Computed values

GGA-PBE run on GeBiSbSe4 (#119) finished: mean atomic volume = 27.4 Å³ per atom
r²SCAN run on vanadium nitride (VN) (#225) (remark: without LO-TO splitting) finished: highest phonon wavenumber at q = 0 (without LO–TO splitting) = 383 cm^-1
r²SCAN run on HfCo5NiGe6 (#35), at p = 10 GPa (remark: doubtful: the cells may be in different spin or electronic states, so their differences needn't come from the stated change) finished: change in cell volume = -5.678 %
r2SCAN+rVV10 run on ZnO (P63/mmc) finished: calculated minimum direct energy gap = 1.024 eV; vs measured: ZnO (adamantine, P63mc): band gap 3.3 eV (300 K)
RPBE run on SrAl2Si2 (#164) finished: ΔEf = -0.33 eV atom⁻¹
LDA run on tin selenide (SnSe), 2D form finished: lattice parameter a = 4.195 Å, average distance from each atom to its closest neighbor = 2.681 Å, z_max − z_min of the atomic positions = 2.682 Å
PBE+D3 run on ZnSnS3 (P3m1), started as P3m1 (remark: doubtful: the gap is so narrow that the bands may be inverted) finished: me* = 0.38 m_0
GGA-PBEsol run on Ba2CaNb3O9 (Cmmm), +2% uniaxial strain along [100], other dimensions held finished: average distance from each atom to its closest neighbor = 2.189 Å, minimum first-shell distance around Ba = 2.852 Å, d_max from Ba to its first coordination shell = 2.928 Å
GGA-PBEsol run on HfTi3Si4 (Pm), +1.5% biaxial strain in the (001) plane finished: average DOS within approximately ±0.2 eV of the Fermi level = 0.299 states/eV per atom, ΔE vs. the undeformed cell = 5.760 meV atom⁻¹, mean in-plane stress σ∥ (positive = tensile) = 4.200 GPa
GGA-PBEsol run on TaNb3CN3 (Pmm2), +0.5% uniaxial strain along [001] finished: d_max from N to its first coordination shell = 2.277 Å, average lateral strain = -0.117 %
GGA-PBE run on Ga6As2PSb3 (P31m), on the lattice of Al6As2PSb3 (remark: without LO-TO splitting) finished: highest phonon wavenumber at q = 0 (without LO–TO splitting) = 325 cm^-1
GGA-PBEsol run on magnesium titanate (MgTiO3) (#8) finished: me* = 2.83 m_0